Simulation summary

## hydroxylated wurtzite ZnO(0001), with 5.6 bridging OH per nm², surface Zn atom (bonded to 3 O, and to N of the adsorbate; 1.1 Å below the adsorbate-free surface's top heavy atom) beside the adsorbed product of the step O-In(NMe2)2* + H2O → O-In(NMe2)(OH)* + HNMe2 (earlier: In(NMe2)3 monomer binds at O-H and loses NMe2 as HNMe2), coverage 0.92 per nm²
HSE06 ΔSCF on r2SCAN+rVV10 geometries results
remark: its lab check passed, but had no case like this; the slab has an unscreened polarization field; the slab's own field lowers the top's lines by roughly 0.2 eV against the substrate's; its calibration, in a metal, may not carry over; the product may have lower forms
BE(Zn 2p3/2) relative to E_vac of the surface prior to adsorption (single-line experimental calibration): 1024.35 eV

## OH-terminated amorphous InGaZnO₄ (6.9 OH nm⁻²), surface Zn atom (bonded to 4 O; 2.6 Å below the adsorbate-free surface's top heavy atom) beside the adsorbed product of the step O-Si(OEt)3* + H2O → O-Si(OH)(OEt)2* + EtOH (earlier: Si(OEt)4 binds at O-H and loses OEt as EtOH), coverage 0.86 per nm²
HSE06 ΔSCF on r2SCAN+rVV10 geometries results
remark: its lab check passed, but had no case like this; one small patch, and a learned potential made the glass; the surface is metastable, as it has a lower form; its calibration, in a metal, may not carry over; the product may have lower forms
BE(Zn 2p3/2) relative to E_vac of the surface prior to adsorption (single-line experimental calibration): 1026.07 eV